DFT results

According to r2SCAN, He interstitial migration in dipalladium silicide (Pd2Si) (space group P-62m, hexagonal) (at the highest-energy saddle point for 3D diffusion, He coordinated by 4 Pd and 1 Si) (remark: rough, from a coarse k-mesh) has a relaxation volume of 14.7 Å³.

At the DD-r²SCAN level, the C–C complex (C_Si–C_Si) in 3C-carborundum (lowest-energy structure taken separately for each charge) (remark: the pair may not be bound; not checked against measurements) shows a relaxation volume (charge 0) of -19.2 Å³, a slope of the formation energy with tensile biaxial strain in the (001) plane (charge 0, minimum over orientations) of 370 meV/%, a slope of the formation energy with tensile biaxial strain in the (001) plane (charge 0, maximum over orientations) of 396 meV/%, a slope of the formation energy with tensile strain under uniaxial stress along [110] (charge 0, minimum over orientations) of 196 meV/% and a slope of the formation energy with tensile strain under uniaxial stress along [110] (charge 0, maximum over orientations) of 212 meV/%.